Calculated properties

compound  space group  case  theory  average nearest-neighbor distance [Å]  separation of the film's two opposite outermost atomic planes [Å]  min. internuclear distance [Å]
SnO2  P3221  (0001) surface, 8.3 Å film  r2SCAN  1.952  6.099  1.919